Computed values

Task: estimate the AM05 result for a neutral tungsten vacancy defect (Vac_W) in WRh₃ in P6₃/mmc, hexagonal (24-atom supercell at +1% equibiaxial strain parallel to (0001), Rh-rich growth conditions) (remark: doubtful: it includes the strain energy of another functional's geometry).
Answer: defect formation energy 2.5 eV

Task: estimate the rVV10 result for a neutral S interstitial in NiGaS2Br2 in Pmm2 (24-atom cell, from the pure elements).
Answer: defect formation energy 0.7 eV

Task: estimate the PET-OMat-S (machine-learned potential) result for a neutral boron vacancy defect (Vac_B) in zinc-blende boron phosphide in F4̄3m, cubic (54-atom supercell, P-rich conditions).
Answer: defect formation energy 2.8 eV

Task: estimate the SevenNet-0+D3(BJ) (machine-learned potential) result for a neutral Ge vacancy in GeSe2 in I-42d (24-atom cell, Se-rich).
Answer: defect formation energy 1.1 eV

Task: estimate the LDA result for a neutral Cu vacancy (site 2 of 3) in AuCu3Sn4 in C2 (32-atom cell, from the pure elements).
Answer: defect formation energy 0.5 eV

Task: estimate the PBE result for a neutral Li interstitial in delafossite ScCuO2 in R-3m (28-atom cell, from the pure elements) (remark: doubtful: it includes the strain energy of another functional's geometry).
Answer: defect formation energy 0.5 eV

Q: What does AM05 give for neutral lithium in an interstitial position (Liᵢ) in YAl₂N₃ in Cmc2₁, orthorhombic (36-atom supercell, referenced to the pure elements) (remark: doubtful: it includes the strain energy of another functional's geometry)?
A: The defect formation energy is 2.0 eV.

Q: What does SevenNet-0 (machine-learned potential) give for a neutral indium antisite on the cadmium site (In_Cd) in CdInGaSe₄ in I4̄, tetragonal (35-atom supercell, referenced to the pure elements)?
A: The defect formation energy is 0.0 eV.

Task: estimate the LDA result for a neutral O interstitial in MgZn3O4 in P3m1 (32-atom cell, from the pure elements).
Answer: defect formation energy 1.4 eV

Task: estimate the PET-OMAD-S (machine-learned potential) result for a neutral silicon antisite on the iridium site (Si_Ir) (site 2 of 2) in ZrTaIr₂Si₂ in Pmn2₁, orthorhombic (24-atom supercell, referenced to the pure elements).
Answer: defect formation energy 1.7 eV

Task: estimate the LDA result for a neutral Sb vacancy (next to 1 Ga and 3 In) in In2GaAlSb4 in R3m (32-atom cell, from the pure elements) (remark: doubtful: it includes the strain energy of another functional's geometry).
Answer: defect formation energy 2.6 eV

Task: estimate the r2SCAN+D4 result for a neutral barium vacancy defect (Vac_Ba) (20-fold site) in beta-K2SO4-type barium orthosilicate (28-atom supercell, referenced to the pure elements).
Answer: defect formation energy 9.4 eV

Task: estimate the PBE result for a neutral selenium vacancy defect (Vac_Se) in Hf₂S₃Se in P3m1, trigonal (24-atom supercell, referenced to the pure elements) (remark: doubtful: it includes the strain energy of another functional's geometry).
Answer: defect formation energy 1.5 eV

Task: estimate the SevenNet-0 (machine-learned potential) result for a neutral gallium antisite on the titanium site (Ga_Ti) in TiGa₃ in Pm3̄m, cubic (32-atom supercell, Ga-rich conditions).
Answer: defect formation energy 0.8 eV

Q: What does PBE give for a neutral niobium antisite on the tantalum site (Nb_Ta) (site 2 of 2) in TiTa₂NbC₄ in R3m, rhombohedral (32-atom supercell, referenced to the pure elements)?
A: The defect formation energy is 0.1 eV.

Q: What does PBE+D3(BJ) give for a neutral sulfur vacancy defect (Vac_S) (site 6 of 7) in Sn₄S₇Se in Pm, monoclinic (24-atom supercell, referenced to the pure elements)?
A: The defect formation energy is 1.8 eV.

Task: estimate the PET-OMat-S+D3(BJ) (machine-learned potential) result for a neutral hafnium vacancy defect (Vac_Hf) (site 2 of 2) in Hf₃ZrO₈ in P4̄m2, tetragonal (48-atom supercell, referenced to the pure elements).
Answer: defect formation energy 16.6 eV

Q: What does PBEsol give for a neutral lithium vacancy defect (Vac_Li) (site 2 of 2) in Föppl-structure lithium peroxide (32-atom supercell, Li-rich conditions)?
A: The defect formation energy is 3.3 eV.

Q: What does PBEsol give for a neutral native barium interstitial (Baᵢ) in BaSrCd₄P₄ in C2/m, monoclinic (30-atom supercell, referenced to the pure elements)?
A: The defect formation energy is 1.1 eV.

Task: estimate the SCAN result for neutral copper in an interstitial position (Cuᵢ) in SnPtSSe₃ in P3m1, trigonal (24-atom supercell, referenced to the pure elements) (remark: doubtful: it includes the strain energy of another functional's geometry).
Answer: defect formation energy 1.0 eV

Q: What does PBEsol give for a neutral mercury vacancy defect (Vac_Hg) in MgHgS₂ in R3m, rhombohedral (28-atom supercell, referenced to the pure elements)?
A: The defect formation energy is 3.0 eV.

Q: What does r2SCAN give for a neutral tantalum antisite on the vanadium site (Ta_V) (site 1 of 3) in TaVN₂ in P3, trigonal (36-atom supercell, referenced to the pure elements)?
A: The defect formation energy is -0.3 eV.

Task: estimate the r2SCAN+D4 result for a neutral tellurium vacancy defect (Vac_Te) (site 2 of 6) in BiSb₃Te₆ in Cm, monoclinic (30-atom supercell, referenced to the pure elements) (remark: doubtful: it includes the strain energy of another functional's geometry).
Answer: defect formation energy 1.7 eV

Q: What does PBE give for a neutral germanium antisite on the silicon site (Ge_Si) in Si₂SnGe in P4̄m2, tetragonal (32-atom supercell, referenced to the pure elements)?
A: The defect formation energy is -0.1 eV.

Q: What does r2SCAN give for a neutral strontium vacancy defect (Vac_Sr) in SrSi₂ (strontium disilicide) in R3̄m, rhombohedral (36-atom supercell, Si-rich conditions) (remark: doubtful: it includes the strain energy of another functional's geometry)?
A: The defect formation energy is 1.3 eV.

Task: estimate the PBE result for a neutral selenium vacancy defect (Vac_Se) in a sheet of WSe₂ (tungsten diselenide) (36-atom supercell, Se-rich conditions).
Answer: defect formation energy 2.7 eV

Q: What does PBE give for a neutral titanium vacancy defect (Vac_Ti) in ZrTi₂N₃ in I4/mmm, tetragonal (30-atom supercell, referenced to the pure elements)?
A: The defect formation energy is 2.5 eV.

Q: What does PBE give for neutral boron in an interstitial position (Bᵢ) in orthorhombic dicobalt silicide (24-atom supercell, Si-rich conditions)?
A: The defect formation energy is 1.4 eV.

Q: What does PBE+D3(BJ) give for a neutral strontium vacancy defect (Vac_Sr) in rock-salt strontium selenide in Fm3̄m, cubic (32-atom supercell, Se-rich conditions) (remark: doubtful: it includes the strain energy of another functional's geometry)?
A: The defect formation energy is 2.9 eV.

Q: What does MACE-MPA-0 (machine-learned potential) give for a neutral germanium vacancy defect (Vac_Ge) in ZnGeN₂ (zinc germanium nitride) in R3̄m, rhombohedral (28-atom supercell, referenced to the pure elements)?
A: The defect formation energy is 2.5 eV.

Q: What does r2SCAN give for a neutral antimony antisite on the scandium site (Sb_Sc) in LaScSb in I4/mmm, tetragonal (30-atom supercell, referenced to the pure elements) (remark: doubtful: it includes the strain energy of another functional's geometry)?
A: The defect formation energy is -0.2 eV.

Q: What does PBE+rVV10L give for a neutral Sc vacancy (site 2 of 2) in Sc2GaAlO6 in R3 (40-atom cell, from the pure elements) (remark: doubtful: it includes the strain energy of another functional's geometry)?
A: The defect formation energy is 12.4 eV.